Simulation summary

Task: estimate the PBEsol on r2SCAN+rVV10 geometries result for a free-standing (110) film of 3 cation layers cut from zinc blende (F-43m) AlN (indices defined for lattice constants 4.4, 4.4, 4.4 Å, nothing adsorbed) (remark: not checked against measurements).
Answer: surface energy per unit area (mean of both faces) 2.54 J m⁻², energy above the bulk wurtzite phase (P63mc) 1469.0 meV per cation, energy of the crystal that it was cut from relative to the bulk wurtzite (P63mc) phase 44.7 meV per cation and unsigned vacuum potential jump ΔV<sub>vac</sub> between opposite faces 0.00 eV

Task: estimate the rev-vdW-DF2 result for the (100) orthorhombic titanium monosilicide surface [Pnma] (outer planes as cut: Ti/Si/Si/Ti at depths of 0.0/0.9/1.4/2.3 Å, axes: 6.5 × 3.6 × 5.0 Å) (remark: not checked against measurements).
Answer: surface energy per unit area 2.58 J m⁻²

Task: estimate the HSE06 on r2SCAN+rVV10 geometries result for a freestanding HfO<sub>2</sub> membrane with (010) faces and 6 cation layers, derived from the monoclinic P21/c polymorph (H<sub>2</sub>O adsorbed on both faces, 3 per 26 Å² on each) (remark: the same calculation in r2SCAN+rVV10 missed its lab check).
Answer: surface energy per unit area (mean of both faces, relative to the crystal and free H2O at 0 K) -0.42 J m⁻² and ΔE<sub>ads</sub> per H<sub>2</sub>O vs. the bare slab (exothermic if negative) -1.014 eV

Task: estimate the one-shot HSE06 on r2SCAN+rVV10 orbitals and geometries result for a Pca2_1 Hf<sub>0.5</sub>Zr<sub>0.5</sub>O<sub>2</sub> (100) slab in vacuum (6 cation layers) (polar axis: c, ordering: alternate Hf and Zr planes, adsorbate loading per face: 3 H<sub>2</sub>O per 26 Å²) (remark: the same calculation in r2SCAN+rVV10 missed its lab check).
Answer: surface energy per unit area (mean of both faces, relative to the crystal and free H2O at 0 K) -0.31 J m⁻² and ΔE<sub>ads</sub> per H<sub>2</sub>O vs. the bare slab (exothermic if negative) -0.933 eV

Q: What does HSE06 on r2SCAN+rVV10 geometries give for a Pca2_1 ZrO<sub>2</sub> (001) slab in vacuum (6 cation layers) (polar direction c, N-for-O substitution on the positive side and F-for-O on the negative side, each at 1 per 27 Å²) (remark: not checked against measurements)?
A: The surface energy per unit area (mean of both faces, relative to the crystal and free HF and NH3 and H2O at 0 K) is 2.02 J m⁻², the energy relative to the bulk monoclinic (P21/c) phase and free HF and NH3 and H2O at 0 K is 623.9 meV per cation, the total energy of the corresponding bulk phase relative to the bulk m-phase (P21/c) is 62.7 meV per cation and the vacuum level of the positively polarized surface relative to the negatively polarized surface is 0.63 eV.

Task: estimate the RPBE//rev-vdW-DF2 result for the (11-20) hexagonal vanadium disilicide surface [P6<sub>2</sub>22] (outer planes as cut: V2Si2/Si2/VSi2/V2Si4 at depths of 0.0/0.1/1.2/2.3 Å) (remark: not checked against measurements).
Answer: surface energy per unit area 1.86 J m⁻²

Task: estimate the r2SCAN on r2SCAN+rVV10 geometries result for a freestanding Ga<sub>2</sub>O<sub>3</sub> membrane with (001) faces and 6 cation layers, taken from the β polymorph (C2/m) (orientation referred to a 12.2 Å × 3.0 Å × 5.8 Å cell, 2×1 periodic cell, after adsorption of 1 H<sub>2</sub>O per 37 Å² on each face) (remark: the same calculation in r2SCAN+rVV10 missed its lab check).
Answer: surface energy per unit area (mean of both faces, relative to the crystal and free H2O at 0 K) 0.62 J m⁻² and ΔE<sub>ads</sub> per H<sub>2</sub>O vs. the bare slab (exothermic if negative) -2.301 eV

Task: estimate the optB88-vdW//rev-vdW-DF2 result for the (111) cubic ruthenium monosilicide surface [Pm-3m] (outer planes as cut: Ru/Si/Ru/Si at depths of 0.0/0.8/1.7/2.5 Å) (remark: not checked against measurements).
Answer: surface energy per unit area (at mid-range chemical potentials) 2.12 J m⁻²

Task: estimate the r2SCAN+rVV10 result for a free-standing (10-10) film of 12 cation layers cut from α (corundum, R-3c) Al2O3 (indexed on a 4.8 × 4.8 × 13.0 Å cell, with 3 × (O replaced by NH) on each face per 62 Å² cell) (remark: not checked against measurements).
Answer: surface energy per unit area (mean of both faces, relative to the crystal and free NH3 and H2O at 0 K) 3.09 J m⁻², energy relative to the bulk α (corundum, R-3c) phase and free NH3 and H2O at 0 K 495.5 meV per cation and reaction energy ΔE per replacement of O with NH on the pristine film, consuming NH<sub>3</sub> and releasing H<sub>2</sub>O (negative if favourable) 0.557 eV

Q: What does rev-vdW-DF2 give for the (101) orthorhombic Rh<sub>2</sub>Si surface [Pnma] (outer planes as cut: Rh/Rh/Si/Si at depths of 0.0/0.2/0.5/1.5 Å, axes: 5.5 × 3.9 × 7.4 Å) (remark: not checked against measurements)?
A: The surface energy per unit area is 2.56 J m⁻².

Task: estimate the rev-vdW-DF2 result for the (311) cubic platinum dialuminide surface [Fm-3m] (outer planes as cut: Al/Pt/Al/Al at depths of 0.0/0.4/0.9/1.8 Å) (remark: not checked against measurements; the surface reconstructs far from this termination).
Answer: surface energy per unit area 1.56 J m⁻²

Task: estimate the LDA on rescaled PBEsol geometries result for the (4 3 -1) facet of cubic ruthenium aluminide [Pm-3m] (non-reconstructed, misoriented from the (110) plane) (remark: not checked against measurements).
Answer: surface energy per unit area 2.85 J m⁻²

Task: estimate the RPBE//rev-vdW-DF2 result for the (100) tetragonal pentamolybdenum trisilicide surface [I4/mcm] (outer planes as cut: Mo2/Mo2Si2/Mo2/Si2 at depths of 0.0/0.7/1.5/2.4 Å, axes: 9.7 × 9.7 × 4.9 Å) (remark: not checked against measurements).
Answer: surface energy per unit area (at mid-range chemical potentials) 2.64 J m⁻²

Q: What does r2SCAN+rVV10 on rescaled PBEsol geometries give for the (210) cubic tantalum surface [Im-3m] (non-reconstructed, misoriented from the (110) plane) (remark: not checked against measurements)?
A: The surface energy per unit area is 2.99 J m⁻².
As measured, Ta (Im-3m) has a mean surface energy of 2.5 J/m² (solid-vapor, at the melting point).

Q: What does r2SCAN on r2SCAN+rVV10 geometries give for a free-standing (001) film of 16 cation layers cut from rutile (P42/mnm) TiO2 (bare) (remark: not checked against measurements)?
A: The surface energy per unit area (mean of both faces) is 1.47 J m⁻² and the unsigned vacuum potential jump ΔV<sub>vac</sub> between opposite faces is 0.01 eV.

Q: What does RPBE//rev-vdW-DF2 give for the (011) orthorhombic titanium disilicide surface [Fddd] (outer planes as cut: Si2/Si2/Ti2/Si2 at depths of 0.0/1.0/2.0/3.0 Å, axes: 4.8 × 8.3 × 8.5 Å) (remark: not checked against measurements)?
A: The surface energy per unit area (at mid-range chemical potentials) is 1.76 J m⁻².

Q: What does RPBE on rescaled PBEsol geometries give for the (4 3 -1) surface of W [Im-3m] (unreconstructed, vicinal to (110)) (remark: not checked against measurements)?
A: The surface energy per unit area is 3.31 J m⁻².

Q: What does RPBE//rev-vdW-DF2 give for the (100) tetragonal molybdenum disilicide surface [I4/mmm] (axes: 3.2 × 3.2 × 7.9 Å) (remark: not checked against measurements)?
A: The surface energy per unit area is 2.47 J m⁻².